O substituting for N at the TiN(111)/GaN(10$\bar{1}$0) interface, 3.03 × 10¹⁴ atoms per square centimeter by r2SCAN (remark: the contact is strongly strained; a lone dopant may differ; an idealized interface; this method failed its lab check on Si and Ge) → energy relative to the main interface site (in place of N, in the interior of TiN) 1.68 eV
LuTi gate on amorphous Al$_{2}$O$_{3}$ by r2SCAN with HSE06 band edges (remark: a learned potential made the glass; doubtful) → hole barrier 5.064 eV